Calculations on the reaction [C5H13O2Si]* + Mo(CO)6 → [C5H13O2Si]Mo(CO)5* + CO at a full inhibitor layer of trimethoxy(propyl)silane (bound by Si(nPr)(OMe)3 + H* → SiC5H13O2* + CH4O; 2.8 per nm²) on amorphous SiO2 surface with an OH density of 4.1 nm⁻² (1.45 nm² supercell, gas pressure 10 Pa) with transition-state theory on ωB97M-V//r2SCAN+rVV10 (remark: not checked against measurements; one patch of a glass that a learned potential made; the slab has a lower form; with estimated vibrations) yield a log10 of the net rate per site in s⁻¹, ignoring competing reactions (150 °C) of -12.6, a log10 of the net rate per site in s⁻¹, ignoring competing reactions (250 °C) of -10.3 and a log10 of the net rate per site in s⁻¹, ignoring competing reactions (350 °C) of -8.7.
With transition-state theory on HSE06-D3(BJ)//r2SCAN+rVV10, we obtain for the reaction O-H* + HfCl4 → O-HfCl3* + HCl on amorphous HfO2 surface with an OH density of 6.7 nm⁻² (1.19 nm² supercell, gas pressure 10 Pa) (remark: r2SCAN+rVV10 missed its lab check on sticking probabilities; one patch of a glass that a learned potential made) a log10 of the net rate per site in s⁻¹, ignoring competing reactions (150 °C) of -1.3, a log10 of the net rate per site in s⁻¹, ignoring competing reactions (250 °C) of 1.3, a log10 of the net rate per site in s⁻¹, ignoring competing reactions (350 °C) of 3.1 and a log10 of the net rate per site in s⁻¹, ignoring competing reactions (450 °C) of 3.9.
Calculations on the reaction O-H* + Mo(PhEt)2 → O-Mo(PhEt)(PhEt·H)* (Mo(PhEt)2 = bis(ethylbenzene)molybdenum) at a full inhibitor layer of butylphosphonic acid (bound by BuPO3H2 + OH* → PC4H10O3* + H2O; 5.4 per nm²), less one molecule per cell, on amorphous Al2O3 with 7.2 OH per nm² (1.11 nm² cell, gas at 10 Pa) with transition-state theory on r2SCAN+rVV10 (remark: not checked against measurements; crowded by its periodic images; from a constrained structure, not a true saddle; one patch of a glass that a learned potential made; the final products' energy is unknown; the reference layer relaxed to a lower form; the slab has a lower form; with estimated vibrations) yield a log10 of the net rate per site in s⁻¹, ignoring competing reactions (150 °C) of -92.5, a log10 of the net rate per site in s⁻¹, ignoring competing reactions (250 °C) of -75.3 and a log10 of the net rate per site in s⁻¹, ignoring competing reactions (350 °C) of -63.6.
With transition-state theory on rev-vdW-DF2//r2SCAN+rVV10, we obtain for the reaction HfCl4 → HfCl4* (between the inhibitors) at a full inhibitor layer of diethyl disulfide (bound by Et2S2 → 2 C2H5S*; 2.7 per nm²), less one molecule per cell, on clean (110) surface of tungsten (1.48 nm² supercell, gas pressure 10 Pa) (remark: not checked against measurements; from a constrained structure, not a true saddle; the inhibitors move aside, over an unknown barrier; the top may be a constrained point on the way into the layer; with estimated vibrations) a log10 of the net rate per site in s⁻¹, ignoring competing reactions (150 °C) of 3.5, a log10 of the net rate per site in s⁻¹, ignoring competing reactions (250 °C) of 2.8 and a log10 of the net rate per site in s⁻¹, ignoring competing reactions (350 °C) of 2.1.
With transition-state theory on r2SCAN+rVV10, we obtain for the reaction [C4H7O]* + Hf(NMe2)4 → NMe2* + [C4H7O]Hf(NMe2)3* (Hf(NMe2)4 = tetrakis(dimethylamido)hafnium) at a full inhibitor layer of butanal (bound by butanal → C4H7O* + ½ H2; 5.6 per nm²), less one molecule per cell, on bare TiN(100) (1.78 nm² cell, gas at 10 Pa) (remark: not checked against measurements; an unconfirmed saddle; the product can fall back, so it assumes a further step that takes 1 s; with estimated vibrations) a log10 of the net rate per site in s⁻¹, ignoring competing reactions (150 °C) of -26.3, a log10 of the net rate per site in s⁻¹, ignoring competing reactions (250 °C) of -25.4 and a log10 of the net rate per site in s⁻¹, ignoring competing reactions (350 °C) of -24.7.
Calculations on the reaction [C4H9S]* + Hf(NMe2)4 → NMe2* + [C4H9S]Hf(NMe2)3 (Hf(NMe2)4 = tetrakis(dimethylamido)hafnium) at a full inhibitor layer of butanethiol (bound by BuSH → C4H9S* + ½ H2; 5.6 per nm²), less one molecule per cell, on clean (110) surface of copper (1.08 nm² supercell, gas pressure 10 Pa) with transition-state theory on optB88-vdW//r2SCAN+rVV10 (remark: not checked against measurements; a higher saddle may lie on the way; a surface atom is drawn up, over an unknown barrier; an inhibitor lifts off the surface, over an unknown barrier; from a constrained structure, not a true saddle; the true top may be higher; with estimated vibrations) yield a log10 of the net rate per site in s⁻¹, ignoring competing reactions (150 °C) of -20.4, a log10 of the net rate per site in s⁻¹, ignoring competing reactions (250 °C) of -17.5 and a log10 of the net rate per site in s⁻¹, ignoring competing reactions (350 °C) of -15.6.
Calculations on the reaction HfCp(NMe2)3 → Hf(C5H5)(NMe2)2* + NMe2* (HfCp(NMe2)3 = (cyclopentadienyl)tris(dimethylamido)hafnium) at a full inhibitor layer of 1,2,4-triazole (bound by triazole → C2H3N3*; 3.8 per nm²) on clean (0001) surface of ruthenium (1.57 nm² supercell, gas pressure 10 Pa) with transition-state theory on r2SCAN+rVV10 (remark: not checked against measurements; a structure isn't fully relaxed; from a constrained structure, not a true saddle; the final products' energy is unknown; the inhibitors move aside, over an unknown barrier; with estimated vibrations) yield a log10 of the net rate per site in s⁻¹, ignoring competing reactions (150 °C) of -27.3, a log10 of the net rate per site in s⁻¹, ignoring competing reactions (250 °C) of -23.4 and a log10 of the net rate per site in s⁻¹, ignoring competing reactions (350 °C) of -20.7.
Calculations on the reaction [C2H2N3]* + Mo(CO)6 → [C2H2N3]Mo(CO)5* + CO at a full inhibitor layer of 1,2,4-triazole (bound by triazole + NH2* → C2H2N3* + NH3; 3.4 per nm²), less one molecule per cell, on NH2/NH-terminated amorphous Si3N4 (4.3 NH2/nm², 4.3 NH/nm²) (1.16 nm² supercell, gas pressure 10 Pa) with transition-state theory on optB88-vdW//r2SCAN+rVV10 (remark: not checked against measurements; its edge-sharing tetrahedra may be unusually reactive; one patch of a glass that a learned potential made; the slab has a lower form; with estimated vibrations) yield a log10 of the net rate per site in s⁻¹, ignoring competing reactions (150 °C) of -5.9, a log10 of the net rate per site in s⁻¹, ignoring competing reactions (250 °C) of -4.7 and a log10 of the net rate per site in s⁻¹, ignoring competing reactions (350 °C) of -3.9.